Computed values

At the r2SCAN meta-GGA level, RbAgPtF6 (P312, No. 149) shows a Voigt–Reuss–Hill shear modulus of 6.49 GPa, a Young's modulus (Voigt–Reuss–Hill average) of 17.87 GPa, a C11 of 46.46 GPa, a C12 of 38.03 GPa and a C13 of 18.51 GPa.
According to MACE-MPA-0 (machine-learned potential), BaMgAg2Al (I-4m2, No. 119) has a Voigt–Reuss–Hill shear modulus of 15.04 GPa, a Young's modulus (Voigt–Reuss–Hill average) of 39.51 GPa, a C11 of 53.04 GPa, a C12 of 22.13 GPa, a C13 of 29.93 GPa and a C33 of 47.86 GPa.
According to PET-OMAD-S (machine-learned potential), Ta12AlSi5C6 (P-62m, No. 189) has a Voigt–Reuss–Hill shear modulus of 100.9 GPa, a Young's modulus (Voigt–Reuss–Hill average) of 260.1 GPa, a C11 of 290.1 GPa, a C12 of 126.9 GPa, a C13 of 179.4 GPa and a C33 of 307.1 GPa.
At the MACE-MPA-0 (machine-learned potential) level, Sc3CoPt2 (P4/mmm) shows a Voigt–Reuss–Hill shear modulus of 47.38 GPa, a Young's modulus (Voigt–Reuss–Hill average) of 126.9 GPa, a C11 of 176.5 GPa, a C12 of 100.0 GPa, a C13 of 112.0 GPa and a C33 of 189.1 GPa.
According to DFT (PBEsol), CaAgAs (P63mc) has a Voigt–Reuss–Hill shear modulus of 33.10 GPa, a Young's modulus (Voigt–Reuss–Hill average) of 83.68 GPa, a C11 of 136.4 GPa, a C12 of 67.20 GPa, a C13 of 35.24 GPa and a C33 of 56.08 GPa.
According to MACE-MPA-0 (machine-learned potential), Ti2Nb2WRu3 (I4mm, No. 107) has a Voigt–Reuss–Hill shear modulus of 80.87 GPa, a Young's modulus (Voigt–Reuss–Hill average) of 215.9 GPa, an ω_max(Γ) of the simulation cell of 290.7 cm⁻¹, an energy measured from that of the P4mm ordering with an unlike-pair fraction of 17% of -22.86 meV atom⁻¹, a Hill-averaged Poisson ratio of 0.335 and a polycrystalline P-wave velocity of 5.661 km/s.
According to MACE-MPA-0 (machine-learned potential), Zn4GaAlO7 (P6_3/mmc, No. 194) has a Voigt–Reuss–Hill shear modulus of 49.43 GPa, a Young's modulus (Voigt–Reuss–Hill average) of 133.9 GPa, a C11 of 215.0 GPa, a C12 of 135.9 GPa, a C13 of 103.1 GPa and a C33 of 269.0 GPa.
According to MACE-MPA-0 (machine-learned potential), Ir3GaC (Pm-3m) has a Voigt–Reuss–Hill shear modulus of 58.06 GPa, a Young's modulus (Voigt–Reuss–Hill average) of 160.4 GPa, a C11 of 378.1 GPa, a C12 of 148.4 GPa, a C44 of 35.39 GPa and a Hill-averaged Poisson ratio of 0.381.
According to r2SCAN meta-GGA, Pt3Ni4Cu (I4/mmm, No. 139) (remark: doubtful) has a Voigt–Reuss–Hill shear modulus of 85.73 GPa, a Young's modulus (Voigt–Reuss–Hill average) of 227.8 GPa, a C11 of 317.6 GPa, a C12 of 171.7 GPa, a C13 of 186.3 GPa and a C33 of 276.0 GPa.
At the MACE-MPA-0 (machine-learned potential) level, Pt2RuAl4 (R3m, No. 160) shows a Voigt–Reuss–Hill shear modulus of 52.07 GPa, a Young's modulus (Voigt–Reuss–Hill average) of 139.6 GPa, a C11 of 193.7 GPa, a C12 of 111.3 GPa, a C13 of 102.3 GPa and a C33 of 319.0 GPa.
At the PET-OMat-S (machine-learned potential) level, SrCaMgAl7 (P-4m2, No. 115) shows a Voigt–Reuss–Hill shear modulus of 23.84 GPa, a Young's modulus (Voigt–Reuss–Hill average) of 61.79 GPa, a C11 of 80.85 GPa, a C12 of 31.06 GPa, a C13 of 31.35 GPa and a C33 of 108.6 GPa.
At the PET-OMat-S (machine-learned potential) level, HfZr2VN4 (Cm, No. 8) shows a Voigt–Reuss–Hill shear modulus of 133.6 GPa, a Young's modulus (Voigt–Reuss–Hill average) of 337.2 GPa, a Hill-averaged Poisson ratio of 0.262, a polycrystalline P-wave velocity of 6.926 km/s, a transverse elastic wave velocity in the polycrystal of 3.934 km/s and a Debye characteristic temperature from elastic data of 581.2 K.
According to MACE-MPA-0 (machine-learned potential), Sc4CoCu3 (Pmm2, No. 25) has a Voigt–Reuss–Hill shear modulus of 23.04 GPa, a Young's modulus (Voigt–Reuss–Hill average) of 62.76 GPa, a Hill-averaged Poisson ratio of 0.362, a polycrystalline P-wave velocity of 4.566 km/s, a transverse elastic wave velocity in the polycrystal of 2.124 km/s and a Debye characteristic temperature from elastic data of 274.6 K.
According to PET-OMat-S (machine-learned potential), Ti3Ru2Al (P4/mmm, No. 123) has a Voigt–Reuss–Hill shear modulus of 69.81 GPa, a Young's modulus (Voigt–Reuss–Hill average) of 183.4 GPa, a C11 of 258.3 GPa, a C12 of 126.8 GPa, a C13 of 129.8 GPa and a C33 of 196.3 GPa.
At the PET-OMat-S (machine-learned potential) level, MnCd2 (P4/mmm, No. 123) (in the unit cell of MnAl2) shows a Voigt–Reuss–Hill shear modulus of 89.66 GPa, a Young's modulus (Voigt–Reuss–Hill average) of 242.9 GPa, a C11 of 498.4 GPa, a C12 of 152.6 GPa, a C13 of 196.7 GPa and a C33 of 423.0 GPa.
At the r2SCAN meta-GGA level, Ca2HgO3 (Immm) shows a Voigt–Reuss–Hill shear modulus of 30.99 GPa, a Young's modulus (Voigt–Reuss–Hill average) of 85.56 GPa, a Hill-averaged Poisson ratio of 0.381, a polycrystalline P-wave velocity of 4.962 km/s and a transverse elastic wave velocity in the polycrystal of 2.179 km/s.